{"compound": "zircon-type VScO4", "space_group": "#141", "system": "niobium replacing scandium, substitution level 1/6", "method": "DFT-PBEsol", "substitutional energy [eV]": 3.59}
{"compound": "GaPdSrBa", "space_group": "#160", "method": "MACE-MPA-0 (machine-learned potential)", "E_f [eV/atom]": -0.54}
{"compound": "Ru2PtNiAl4", "space_group": "R-3m", "system": "(11-20) surface, 6.3 Å film", "method": "DFT-PBEsol", "work function φ [eV]": 4.97}
{"compound": "Zr4RuAlC2", "space_group": "P-6m2", "method": "DFT-r2SCAN", "density of states within about 0.2 eV of the Fermi energy [states/eV per atom]": 0.597}
{"compound": "HfMgSb (001) surface", "space_group": "#129", "system": "t_film = 7.3 Å", "method": "HSE12", "theoretical E_gap [eV]": 0.00}
{"compound": "ordered Sr0.5Ca1.5SnO4", "space_group": "#38", "method": "DFT-PBEsol", "remark": "doubtful: the cell and its end members may not have kept one structure", "ΔH_mix relative to Sr2SnO4 (I4/mmm) and Ca2SnO4 (I4/mmm) [meV per atom]": 6.669}
{"compound": "ordered LaCuGe0.5Sn0.5", "space_group": "#187", "system": "neutral lanthanum vacancy, 24-atom simulation cell", "method": "DFT-r2SCAN", "remark": "doubtful", "density of states within about 0.4 eV of the Fermi energy [states/eV per atom]": 0.546}
{"compound": "BeCdGeO4", "space_group": "I-4", "method": "DFT-HSE06", "theoretical maximum bandgap in the neighbourhood of the Fermi energy [eV]": 4.222, "theoretical highest occupied to lowest unoccupied eigenvalue gap [eV]": 4.222}
{"compound": "VW2Ta5C8", "space_group": "#8", "system": "neutral tungsten vacancy (site 1 of 2), relative to the pure elements, supercell of 48 atoms", "method": "DFT-PBEsol", "defect formation energy [eV]": 2.42}
{"compound": "Al2InSc3N6", "space_group": "#10", "system": "neutral nitrogen vacancy (next to 4 Al and 2 Sc), relative to the pure elements, supercell of 24 atoms", "method": "DFT-HSE06", "remark": "doubtful: it includes the strain energy of another functional's geometry", "defect formation energy [eV]": 3.92}
{"compound": "Al5Ba5P", "space_group": "#187", "system": "neutral phosphorus-on-aluminum antisite (6-fold site), 44-atom simulation cell", "method": "MS-PBEl", "density of states within about 0.4 eV of the Fermi energy [states/eV per atom]": 0.409}
{"compound": "Ni2PdFe2", "space_group": "#127", "method": "EAM (force field)", "remark": "without LO-TO splitting", "highest optical phonon frequency at Γ [1/cm]": 364}
{"compound": "NiPtCo4", "space_group": "#191", "system": "neutral cobalt-on-platinum antisite, relative to the pure elements, supercell of 36 atoms", "method": "PET-OMat-S (machine-learned potential)", "defect formation energy [eV]": 0.60}
{"compound": "InGa3Sb4Se4Te8", "space_group": "Pm", "method": "rev-vdW-DF2", "average nearest-neighbor distance around In (CN = 6) [Å]": 2.916, "average nearest-neighbor distance around Ga (CN = 6) [Å]": 2.942}
{"compound": "ScY5N6", "space_group": "#12", "system": "indium replacing yttrium (site 3 of 3), substitution level 1/15", "method": "DFT-HSE06", "theoretical maximum bandgap in the neighbourhood of the Fermi energy [eV]": 1.302, "theoretical highest occupied to lowest unoccupied eigenvalue gap [eV]": 1.302}
{"compound": "trigonal BaSi2", "space_group": "P-3m1", "system": "Na substituting for Ba, 11.1% Na", "method": "DFT-r2SCAN", "density of states within about 0.4 eV of the Fermi energy [states/eV per atom]": 0.275}
{"compound": "W3TaS5Se3", "space_group": "#1", "system": "neutral sulfur vacancy (site 2 of 5), relative to the pure elements, supercell of 24 atoms", "method": "PET-OMat-S (machine-learned potential)", "remark": "doubtful: it includes the strain energy of another functional's geometry", "defect formation energy [eV]": 2.97}
{"compound": "FeNi", "space_group": "#10", "experiment": "FeNi (tetrataenite, P4/mmm): density 8.275 g/cm³ (calculated from cell)", "method": "DFT-PBEsol", "unit cell dimension a [Å]": 4.320, "unit cell dimension b [Å]": 2.472, "cell parameter along the c axis [Å]": 6.065, "ρ_calc [g/cm³]": 8.809, "nearest-neighbor distance averaged over all atoms [Å]": 2.451, "average nearest-neighbor distance around Fe (CN = 12) [Å]": 2.485}
{"compound": "HfP2O6F2", "space_group": "#164", "method": "HSE06+D3", "unit cell dimension a [Å]": 5.403, "cell parameter along the c axis [Å]": 6.042, "ρ_calc [g/cm³]": 4.071, "nearest-neighbor distance averaged over all atoms [Å]": 1.558, "average interlayer distance d [Å]": 6.042}
{"compound": "GaHf5", "space_group": "#65", "system": "germanium replacing gallium, substitution level 1/6", "method": "DFT-PBEsol", "substitutional energy [eV]": -0.22}
{"compound": "PdBaP", "space_group": "#187", "system": "neutral palladium-on-phosphorus antisite, 24-atom simulation cell", "method": "r2SCAN+SOC", "remark": "doubtful", "density of states within about 0.4 eV of the Fermi energy [states/eV per atom]": 0.485}
{"compound": "CoLaSb2 (101) surface", "space_group": "#129", "system": "t_film = 11.9 Å", "method": "HSE03", "remark": "doubtful", "work function φ [eV]": 4.16}
{"compound": "ZnBeTe2", "space_group": "#33", "method": "DFT-HSE06", "cell volume per atom [Å³ per atom]": 25.4}
{"compound": "ordered Cs0.5RbKLi0.5Bi", "space_group": "#166", "method": "DFT-r2SCAN", "K_0 [GPa]": 12}
{"compound": "high-pressure orthorhombic FeP4 (010) surface", "system": "t_film = 10.1 Å", "method": "r2SCAN+rVV10", "surface energy γ [J m⁻²]": 2.12}
{"compound": "AgScSe2 (001) surface", "space_group": "#19", "system": "t_film = 19.6 Å", "method": "r2SCAN-L", "theoretical minimum direct band gap [eV]": 1.100}
{"compound": "ordered Ba0.5Sr0.25Ca0.25", "space_group": "#99", "method": "DFT-HSE06", "density of states within about 0.2 eV of the Fermi energy [states/eV per atom]": 0.875, "average Fermi velocity [10⁵ m/s]": 2.619}
{"compound": "AlRh3Ca2", "space_group": "#166", "system": "neutral aluminum vacancy, relative to the pure elements, supercell of 24 atoms", "method": "DFT-r2SCAN", "defect formation energy [eV]": 3.21}
{"compound": "NbTi3N", "space_group": "#166", "method": "HSE03", "density of states within about 0.4 eV of the Fermi energy [states/eV per atom]": 0.497}
{"compound": "NbRb3S2Te2", "space_group": "#42", "method": "PET-OMat-S (machine-learned potential)", "K_0 [GPa]": 12}
{"compound": "AmRbO2F2 (11-20) surface", "space_group": "#166", "system": "t_film = 8.5 Å", "method": "DFT-HSE06", "ionisation energy [eV]": 5.57}
{"compound": "TiTa6Nb2", "space_group": "P-3m1", "system": "(0001) surface, 17.0 Å film", "method": "DFT-r2SCAN", "surface energy γ [J m⁻²]": 2.76}